First-principles data

Compound & Symmetry & Case & experiment & Theory & Remark & Heat of formation [eV/atom] \\
\hline
AsCd2RbS & I-4m2, tetragonal & - & - & DFT (PBE) & - & -0.48 \\
Li-Ir-Sc compound LiIrSc2 & Fm-3m, cubic & - & - & DFT (r2SCAN) & - & -0.71 \\
Ga5Al2NAs6 & Cm & - & - & DFT (PBEsol) & - & -0.28 \\
tin zinc oxide Sn5ZnO6 & Cm, monoclinic & - & - & DFT (PBEsol) & - & -1.26 \\
MgY2NiAg & Cmmm & - & - & DFT (PBEsol) & - & -0.37 \\
cubic lead zirconate & Pm-3m, cubic & started as Pmmm & - & DFT (LDA) & doubtful: it includes the strain energy of another functional's geometry & -2.82 \\
ZrSeS & P-3m1 & - & - & rev-vdW-DF2 & - & -1.36 \\
MoSn2Se6 & C2/m & - & - & rev-vdW-DF2 & not the ground state; doubtful: it includes the strain energy of another functional's geometry & -0.31 \\
AgBr6K2Sb & Fm-3m, cubic & - & - & DFT (r2SCAN) & - & -1.25 \\
lead zirconium titanium oxide Pb3ZrTi2O9 & Pm, monoclinic & - & - & SevenNet-l3i5+D3(BJ) (machine-learned potential) & - & -2.40 \\
zinc-blende GaP & F-43m & - & formation enthalpy -24.4 kcal/mol (sphalerite, 298 K, dissociation pressure) & PBE+D3(BJ) & - & -0.45 \\
Ti-Mo-Ga compound Ti3Mo3Ga4 & Amm2, orthorhombic & - & - & PET-MAD-S 1.6 (machine-learned potential) & - & -0.35 \\
Al3As8B5 & Pmm2, orthorhombic & - & - & PET-MAD-S 1.6 (machine-learned potential) & doubtful: it includes the strain energy of another functional's geometry & 0.32 \\
tin silicide SnSi5 & P3m1, trigonal & - & - & PET-OMAD-S (machine-learned potential) & - & 0.10 \\
FeO6Sb2Ti & Pmm2, orthorhombic & - & - & DFT (PBE) & not the ground state & -1.68 \\
AsCNaTi2 & P4mm, tetragonal & - & - & MACE-MPA-0 (machine-learned potential) & - & -0.39 \\